DFT results

Calculations on FeB-type titanium monosilicide (ε<sub>biax</sub> = +1% in the (001) plane) with r²SCAN+D3(BJ) yield a DOS within ~0.2 eV of E<sub>F</sub> of 0.268 states/eV per atom, a strain energy of 3.007 meV/atom and an average in-plane normal stress (+ tensile, − compressive) of 3.328 GPa.

Calculations on AuLa<sub>2</sub>LiO<sub>2</sub>S<sub>2</sub> in P-4m2 with SevenNet-0 (machine-learned potential) yield a volume per atom of 18.3 A^3/atom.

With mBEEF, we obtain for As<sub>4</sub>Be<sub>2</sub>GeSn in I-4 a volume per atom of 20.9 A^3/atom.

With HSE, we obtain for InTi<sub>2</sub>W in P4/mmm a DOS within ~0.2 eV of E<sub>F</sub> of 0.433 states/eV per atom and a Fermi-surface average of v<sub>F</sub> of 4.630 10⁵ m/s.

Calculations on Mg2GaSn in I4/mmm with HSE yield an elastic Debye temperature θ<sub>D</sub> of 203.2 K.

With MACE-MPA-0 (machine-learned potential), we obtain for Ca<sub>2</sub>NbO<sub>3</sub> in C2/m a volume per atom of 12.7 A^3/atom.

Calculations on Cs<sub>2</sub>K<sub>2</sub>P<sub>2</sub>Zn in R-3m with WC yield a volume per atom of 37.2 A^3/atom.

Calculations on As<sub>2</sub>Ca<sub>3</sub>P in P-62m with GGA-PBEsol yield an E<sub>form</sub> of -1.11 eV per atom.

With vdW-DF, we obtain for CsNaS in R-3m a calculated band gap of 1.85 eV.

Calculations on InS<sub>2</sub>Y in P6<sub>3</sub>/mmc with MACE-MPA-0 (machine-learned potential) yield a frequency of the lowest Γ-point optical mode (negative values denote imaginary frequencies) of 27.28 1/cm.

Calculations on tetragonal SrPdRhGe2 (strontium palladium rhodium germanide) in I-4m2 with PET-OMat-S (machine-learned potential) yield a shear modulus (VRH average) of 28.16 GPa, a VRH Young's modulus of 74.50 GPa, a C<sub>11</sub> of 116.4 GPa, a C<sub>12</sub> of 31.62 GPa, a C<sub>13</sub> of 60.06 GPa and a C<sub>33</sub> of 93.95 GPa.

With HSE, we obtain for C<sub>2</sub>Si<sub>2</sub>V<sub>3</sub>W in P3m1 a calculated band gap of 0.00 eV.

Calculations on BeHg<sub>3</sub>Se<sub>2</sub>Te<sub>2</sub> in Cmm2 with mBJ yield a hole effective mass (harmonic mean over directions) of 0.761 m_0.

With GGA-PBEsol, we obtain for AgRh<sub>2</sub>Y<sub>3</sub> in P4/mmm (ε<sub>biax</sub> = -1.5% in the (001) plane) a unit-cell edge length a of 3.361 Å, a c lattice constant of 10.79 Å, a crystal density of 7.909 g cm⁻³, an average nearest-neighbor distance of 2.943 Å, a shortest Y–neighbor distance in the first coordination shell of 2.903 Å and a d<sub>max</sub> from Y to its first coordination shell of 3.402 Å.

With DFT-LDA, we obtain for Lu<sub>2</sub>S<sub>7</sub>Zr<sub>2</sub> in Fd-3m a volume per atom of 21.8 A^3/atom.

Calculations on CuIn3N2S2 in P-4m2 with TM yield a volume per atom of 18.1 A^3/atom.